Q: What does HSE give for a single germanium vacancy near the boundary between SiO2 and (001) Si0.5Ge0.5 pseudomorphically strained to silicon (6.4 Å deep in Si0.5Ge0.5 from interface 1, site coordinated by 2 Ge and 2 Si) (remark: one site in one model; one charge is only metastable; the defect moves or rebonds away from this site; this method missed its lab check; includes rebonding)?
A: The ε_vert(-4→-3) − E_VBM(Si0.5Ge0.5) is 1.15 eV, the relaxation energy after the vertical transition from charge -4 to -3 is 0.07 eV and the total mass-weighted displacement, -3/-4 is 10.4 amu^½ Å.